MACE-MPA-0 (machine-learned potential) predicts that BeCd3TeSe3 (R3m) has a formation energy from the elements of -0.6 eV atom⁻¹.
GGA-PBEsol predicts that Pb4GeSe2Te3 (I4mm) has a formation energy from the elements of -0.3 eV atom⁻¹.
DFT-LDA gives Ti₃Mo (Immm, no. 71) (remark: doubtful: it includes the strain energy of another functional's geometry) a formation energy from the elements of -0.1 eV atom⁻¹.
GGA-PBEsol predicts that Na₃ReH₆ (Fm-3m, no. 225) has a formation energy from the elements of 0.0 eV atom⁻¹.
r²SCAN+rVV10 predicts that Hf₂MoSe₆ (C2/m, no. 12) has a formation energy from the elements of -1.1 eV atom⁻¹.
SCAN gives Rh₄LiGaGe₂ (P4/mmm, no. 123) (remark: doubtful: it includes the strain energy of another functional's geometry) a formation energy from the elements of -0.6 eV atom⁻¹.
HSE predicts that Sr₂OSe (P4/nmm, no. 129) has a formation energy from the elements of -2.5 eV atom⁻¹.
WC predicts that HfZr₂TiN₂ (Amm2, no. 38) has a formation energy from the elements of -1.4 eV atom⁻¹.